Calculated properties

| Compound | Symmetry | Case | Method | Remark | Result |
|---|---|---|---|---|---|
| copper dialuminide | I4/mcm, tetragonal | self-supporting film (orientation (101), thickness 0.75 nm), 12 atomic layers, both faces Al-terminated and cut 0.34 Å above the next Cu layer, with 4.3 H atoms/nm² adsorbed in an ordered layer on the top face | RPBE on rescaled r²SCAN geometries | this method missed its lab check on elements' work functions | work function (mean of the top and bottom faces) 4.33 eV |
| single Fe atom on freestanding 1H-NbS2 monolayer with one S vacancy in the top S layer | - | where it lands from above, in a periodic sheet of 47 atoms | rev-vdW-DF2 | - | work function (on the atom's side) 5.90 eV |
| NH2-covered Mo/Si-terminated tetragonal MoSi2(110) | - | 1.25 nm² cell | rev-vdW-DF2 | the surface itself rearranges; at best metastable in rev-vdW-DF2; lies above a mixture of thinner and denser layers in rev-vdW-DF2 | work function (13.6 per nm²) 2.90 eV; mean Bader charge per adsorbate (13.6 per nm²) -0.67 e |
| AlF adsorbed on Ir(211) | - | 1.09 nm² cell | rev-vdW-DF2 | - | work function (11.0 per nm²) 4.80 eV; mean Bader charge per adsorbate (11.0 per nm²) 1.32 e; work function (11.9 per nm²) 5.31 eV; mean Bader charge per adsorbate (11.9 per nm²) 1.30 e; work function (12.8 per nm²) 5.44 eV; mean Bader charge per adsorbate (12.8 per nm²) 1.30 e |
| vanadium disilicide | P6222, hexagonal | isolated [2-1-10] wire in vacuum, 0.65 nm in diameter,, 12 atoms per repeat, as V4Si8 | r2SCAN | this method missed its lab check on elements' work functions; partly reconstructed from the ideal cut; magnetic here, unlike the bulk, perhaps spuriously | work function 4.70 eV |
| OH adsorbed on Co(0001) | - | 0.85 nm² cell | rev-vdW-DF2 | - | work function (9.4 per nm²) 3.58 eV; mean Bader charge per adsorbate (9.4 per nm²) -0.58 e |
| WSi2 | I4/mmm | free-standing 0.59 nm thick (101) film, 6 atomic layers, both faces Si-terminated and cut 0.99 Å above the next W layer | RPBE on rescaled r²SCAN geometries | this method missed its lab check on elements' work functions | work function 4.87 eV |
| copper | Fm-3m, cubic | isolated [110] wire in vacuum, 0.48 nm in diameter,, 4 atoms per repeat | PBEsol on rescaled r²SCAN geometries | this method missed its lab check on elements' work functions | work function 4.52 eV |
| an adlayer of TiCp on Si-terminated TiSi(210) (axes b < c < a) | - | 0.97 nm² cell | rev-vdW-DF2 | - | work function (1.0 per nm²) 3.97 eV; mean Bader charge per adsorbate (1.0 per nm²) 0.54 e; work function (2.1 per nm²) 3.52 eV; mean Bader charge per adsorbate (2.1 per nm²) 0.40 e; work function (4.1 per nm²) 3.28 eV; mean Bader charge per adsorbate (4.1 per nm²) 0.24 e |
| ruthenium | P63/mmc, hexagonal | self-supporting film (orientation (10-10), thickness 0.7 nm), 6 atomic layers, both faces Ru-terminated and cut 0.78 Å above the next layer, with 8.7 O atoms/nm² adsorbed in an ordered layer on the top face | RPBE on rescaled r²SCAN geometries | this method missed its lab check on elements' work functions | work function (mean of the top and bottom faces) 5.09 eV |
| Pt | Fm-3m | free-standing 2.94 nm thick (100) film, 15 atomic layers | RPBE on rescaled PBEsol geometries | this method missed its lab check on elements' work functions | work function 5.50 eV |
| fully strained (unrelaxed in-plane) epitaxial Au layer on Ir(110) | - | 2 monolayers | r²SCAN+rVV10 | - | work function 5.01 eV; shortest distance from the first layer to substrate Ir 2.85 Å; Bader charge per atom of the first layer -0.04 e; magnitude of the top layer's Hirshfeld spin moment per atom 0.00 μB; top layer's d-band centre relative to the Fermi level -3.56 eV |
| rhodium aluminide | Pm-3m, cubic | self-supporting film (orientation (110), thickness 0.63 nm), 3 atomic layers, with 8 N atoms/nm² adsorbed in an ordered layer on the top face | r2SCAN | this method missed its lab check on elements' work functions; magnetic here, unlike the bulk, perhaps spuriously; the adsorbed layer is unstable against desorbing as molecules | work function (mean of the top and bottom faces) 5.40 eV |
| adlayer of MeCp on Si-terminated HfSi(210) (axes b < c < a) | - | 1.07 nm² cell | rev-vdW-DF2 | - | work function (0.9 per nm²) 4.03 eV; mean Bader charge per adsorbate (0.9 per nm²) -0.53 e; work function (1.9 per nm²) 3.86 eV; mean Bader charge per adsorbate (1.9 per nm²) -0.55 e; work function (2.8 per nm²) 3.69 eV; mean Bader charge per adsorbate (2.8 per nm²) -0.57 e |
| fully strained (unrelaxed in-plane) epitaxial Fe layer on Pd(100) | - | 1 monolayer | r²SCAN+rVV10 | the slab's magnetism may be an artefact | work function 4.43 eV; shortest distance from the first layer to substrate Pd 2.61 Å; Bader charge per atom of the first layer 0.36 e; magnitude of the top layer's Hirshfeld spin moment per atom 3.26 μB; top layer's d-band centre relative to the Fermi level -1.48 eV |
| an adlayer of NH3 on Al-terminated RuAl(100) | - | 1.07 nm² cell | rev-vdW-DF2 | at best metastable in rev-vdW-DF2; the program warned about an electronic state | work function (8.4 per nm²) 2.55 eV; mean Bader charge per adsorbate (8.4 per nm²) -0.27 e |
| clean Mo(110) surface after uptake of 3.6 F atoms/nm² | - | 0.84 nm² cell | RPBE//r²SCAN+rVV10 | r2SCAN+rVV10 missed its lab check on level shifts | work function 4.40 eV; change in work function from the unmodified surface 0.02 eV |
| adlayer of SiCl on silicon-terminated RhSi (011) of MnP prototype (lattice constants b < a < c) | - | 1.58 nm² cell | rev-vdW-DF2 | at best metastable in rev-vdW-DF2; lies above a mixture of thinner and denser layers in rev-vdW-DF2 | work function (8.2 per nm²) 5.54 eV; mean Bader charge per adsorbate (8.2 per nm²) 0.13 e; work function (8.8 per nm²) 5.42 eV; mean Bader charge per adsorbate (8.8 per nm²) 0.14 e |
| C/NiSi2(111) adlayer system with atomic C on the Si termination | - | 1.15 nm² cell | rev-vdW-DF2 | the surface itself rearranges; lies above a mixture of thinner and denser layers in rev-vdW-DF2; may be far too high, as forms that rebuild the surface were set aside | work function (5.2 per nm²) 4.68 eV; mean Bader charge per adsorbate (5.2 per nm²) -2.20 e |
| niobium disilicide | P6222, hexagonal | isolated [2-1-10] wire in vacuum, 0.84 nm in diameter,, 18 atoms per repeat, as Nb6Si12 | PBEsol on rescaled r²SCAN geometries | this method missed its lab check on elements' work functions; partly reconstructed from the ideal cut | work function 4.58 eV |
| CH3CH(CH3)O adlayer on the Si-terminated C49-TiSi2(021) surface (a < c < b) | - | 1.36 nm² cell | rev-vdW-DF2 | - | work function (2.9 per nm²) 3.29 eV; mean Bader charge per adsorbate (2.9 per nm²) -0.84 e; work function (3.7 per nm²) 3.35 eV; mean Bader charge per adsorbate (3.7 per nm²) -0.84 e; work function (4.4 per nm²) 3.57 eV; mean Bader charge per adsorbate (4.4 per nm²) -0.83 e |
| fully strained (unrelaxed in-plane) epitaxial Hf layer on V(100) | - | 3 monolayers | r²SCAN+rVV10 | the slab's magnetism may be an artefact | work function 4.24 eV; shortest distance from the first layer to substrate V 2.85 Å; magnitude of the top layer's Hirshfeld spin moment per atom 0.43 μB; top layer's d-band centre relative to the Fermi level 1.73 eV |
| pseudomorphic Al on bare TiN(111), ending in Ti | - | 2 monolayers | r²SCAN+rVV10 | the slab's magnetism may be an artefact | work function 4.43 eV; shortest distance from the first layer to substrate Ti 2.81 Å; Bader charge per atom of the first layer -0.45 e; magnitude of the top layer's Hirshfeld spin moment per atom 0.00 μB |
| PtAl | P213, cubic | isolated [111] wire in vacuum, 0.42 nm in diameter,, 8 atoms per repeat, as Al4Pt4 | RPBE on rescaled r²SCAN geometries | this method missed its lab check on elements' work functions; partly reconstructed from the ideal cut; counted from a Fermi level inside its gap | work function 4.09 eV |